Calculated properties

With r2SCAN, we obtain for a (001)-oriented surface of tetragonal BaSrNb4O12 in P4/mmm, #123 (a half layer of SrO2 termination above Nb2O4, from the bulk band edges) an electron affinity of 4.05 eV.

With r2SCAN with HSE06 band edges, we obtain for F on the O site (FO) in rhombohedral perovskite LaGaO3 a (+/-) level relative to the valence band maximum of 5.27 eV and a (+/-) level's depth below the conduction band minimum of 0.20 eV.

With HSE06, we obtain for Li on the Si site (LiSi) in zinc blende SiC a (+/0) level relative to the valence band maximum of 0.37 eV, a (+/0) level's depth below the conduction band minimum of 1.86 eV, a (0/-) level relative to the valence band maximum of 1.26 eV, a (0/-) level's depth below the conduction band minimum of 0.96 eV, a (-/2-) level relative to the valence band maximum of 1.74 eV and a (-/2-) level's depth below the conduction band minimum of 0.49 eV.

Calculations on the (001) surface of Rb2WS4 in Pnma (ending in Rb over 2 S) with r2SCAN+rVV10 yield a mean of the two principal surface stresses (tension positive) of 0.1 N/m.

Calculations on the (110) surface of SrBi3 in Pm-3m (ending in half a plane of Bi over SrBi) with r2SCAN+rVV10 yield a mean of the two principal surface stresses (tension positive) of 0.5 N/m.

With HSE06, we obtain for the (10-2) surface of Sm2OS2 in P21/c (ending in S over Sm, from the bulk band edges) (remark: 4f levels left out) an electron affinity of 2.69 eV.

With r2SCAN+rVV10 with HSE06 band edges, we obtain for a N vacancy (VN) in triclinic C6H6N4O3Pb in P-1, #2 (site multiplicity 2, Wyckoff letter i, coordinates 0.32, 0.63, 0.91) (remark: further charges may be stable; Its formation energy is below zero at every Fermi level, so either the crystal takes up this defect in bulk, or a competing phase that would limit it isn't listed) a number of unpaired electrons per defect of charge +1 of 0.00 and a number of unpaired electrons per defect of charge 0 of 1.

Calculations on the (001) surface of Y3Co3Al in Cmcm (ending in YCo over Y and, on the other side, ending in Y over Co) with r2SCAN yield an average surface energy of 1.32 J m⁻² and a tensile surface stress averaged over both faces and all in-plane directions of 0.8 N/m.

With r2SCAN with HSE06 band edges, we obtain for Li on the Be site (LiBe) in wurtzite BeTe a (0/-) level relative to the valence band maximum of 0.12 eV and a (0/-) level's depth below the conduction band minimum of 2.80 eV.

Calculations on Zn on Mg's site in La2MgZnTe5 in Cmc21 (in the growth that favours it most) with r2SCAN+rVV10 with HSE06 band edges yield a formation energy at the VBM for charge state 0 of 0.65 eV, a formation energy at the VBM for charge state -1 of 2.41 eV and a formation energy at the VBM for charge state -2 of 4.29 eV.

With HSE06, we obtain for a (11-1)-oriented surface of monoclinic SrY2RhO6 in P2_1/c, #14 (O termination above Y2O and O, from the bulk band edges) an electron affinity of 2.25 eV.

With r2SCAN, we obtain for the (201) surface of Sc2MgSi2 in P4/mbm (ending in Si over Sc) a WF of 3.96 eV.

With r2SCAN with HSE06 band edges, we obtain for a Sr vacancy (VSr) in CaFe2O4-type SrY2O4 (remark: further charges may be stable) a (2+/0) level relative to the valence band maximum of 0.43 eV, a (2+/0) level's depth below the conduction band minimum of 4.88 eV, a (-/2-) level relative to the valence band maximum of 0.93 eV and a (-/2-) level's depth below the conduction band minimum of 4.38 eV.

With r2SCAN, we obtain for the (01-1) surface of RuP3O9 in P-1 (ending in O over P) an outward displacement of the outermost O atoms relative to the slab centre of 0.08 Å.

Calculations on In and Zn on each other's sites in ZnIn2Se4 in I-4 (charge: 0) with r2SCAN+rVV10 yield an energy cost of swapping two nearby atoms of 0.26 eV.

With r2SCAN, we obtain for the (10-10) surface of SmMgPd in P-62m (ending in Sm over Pd) a γ_surf of 1.17 J m⁻².

With r2SCAN with HSE06 band edges, we obtain for Si on the B site (SiB) in tetragonal B2CS in I-42d, #122 (Δμ at the growth limit of lowest defect ΔH_f) a formation energy at the VBM for charge state +1 of 1.08 eV and a formation energy at the VBM for charge state 0 of 3.23 eV.

With r2SCAN, we obtain for the (001) surface of YbNi in Pnma (ending in YbNi over YbNi) a γ_surf of 1.23 J m⁻².

With HSE06, we obtain for a (111)-oriented surface of cubic RbSm3F10 in Fm-3m, #225 (3 F termination above 3 F and RbSm3, from the bulk band edges) (remark: 4f levels left out) an electron affinity of 0.81 eV.

Calculations on Mg on the Bi site (MgBi) in rhombohedral BiI3 with r2SCAN+rVV10 with HSE06 band edges (remark: further charges may be stable) yield a number of unpaired electrons per defect of charge 0 of 1 and a number of unpaired electrons per defect of charge -1 of 0.00.

With r2SCAN+rVV10 with HSE06 band edges, we obtain for Se on the As site (SeAs) in orthorhombic InAsS3 in Pnma, #62 (Δμ at the growth limit of lowest defect ΔH_f) a formation energy at the VBM for charge state +1 of 0.05 eV, a formation energy at the VBM for charge state 0 of 0.79 eV and a formation energy at the VBM for charge state -1 of 1.78 eV.

With r2SCAN, we obtain for the (001) surface of GdNiSb2 in P4/nmm (ending in half a plane of Sb over Gd) an on-site magnetic moment μ of the outermost Gd atoms of 7.08 Bohr magnetons.

With r2SCAN, we obtain for a neutral Ca vacancy (VCa) in tetragonal Ca2CoRu3B4 in P-4m2, #115 (Ca-rich growth conditions) a ΔE_f of 3.69 eV.

Calculations on a random alloy of SrHf0.25Zr0.75O3 in I4/mcm with HSE06 (remark: The cell didn't keep the structure that is given, since the atoms of one kind of site moved 0.36 Å together, so its values are those of a distorted form) yield a calculated energy band gap of 5.41 eV.